Computed values

[r2SCAN] Sr2Al2SiO7 (space group P-421m): incompressibility = 109 GPa
[r2SCAN] Ti9PbSi2C6 (space group P63/mmc): shear strain γ at the maximum of the stress–strain curve = 6 %, ideal strength τ_max for (001)[100] shear = 6.8 GPa
[HSE06] CsNiO2 (space group P41212): calculated energy gap = 3.10 eV
[r2SCAN] (112)-oriented Ca4ScAsS4 surface (space group I4/mmm): surface formation energy = 0.67 J/m2
[r2SCAN] Sr2MoOS3 (space group P1): atomic volume = 21.6 Å^3/atom
[r2SCAN] ZrNbO4 (space group I41md): E_hull (compound itself excluded from the hull) = 95 meV per atom, N(EF) = 0.35 per eV per atom
[HSE06] SnGeSe3 (space group C2/m): calculated energy gap = 0.84 eV
[HSE06] CsTlI2Br2 (space group Pnna): calculated Eg^dir = 2.71 eV, crystallographic density Dx = 3.99 g/cm^3, E_hull (compound itself excluded from the hull) = 0 meV per atom
[r²SCAN+rVV10] ScSbN (space group C2/m), ISPIN = 1: atomic volume = 18.4 Å^3/atom
[r2SCAN] BiHg3Se4I (space group P63mc): crystallographic density Dx = 7.40 g/cm^3, E_hull (compound itself excluded from the hull) = 32 meV per atom, cohesive energy Ec = 1.98 eV/atom
[r²SCAN+rVV10] Ta2O5 (tantalum pentoxide) (space group I41/amd): net magnetization = 0.00 μB per atom
[HSE06] CaV2S3 (space group R-3c): calculated Eg^dir = 3.37 eV
[r²SCAN+rVV10] AgSbTe (space group P-3m1): elastic shear modulus = 18 GPa, Young modulus = 48 GPa
[HSE06] ZnBeWMoN4 (space group R3m): calculated Eg^dir = 1.21 eV
[r2SCAN] (010)-oriented AgTiNS surface (space group Pmn21): workfunction = 4.08 eV
[PBEsol+DMFT at 600 K with a fixed double counting, paramagnetic] La3Co4Ni11 (space group Cmmm), double counting: fixed, bands: pbesol, kelvin: 600: charge gap of the paramagnetic DMFT solution = 0.0 eV, DMFT mass enhancement = 2.11, DMFT Sommerfeld coefficient Cel/T per formula unit = 191.0 mJ/(mol K²), largest long-lived local moment along one axis in paramagnetic DMFT = 0.91 μ_B, maximum root-mean-square z component of the instantaneous local moment in DMFT = 1.63 μ_B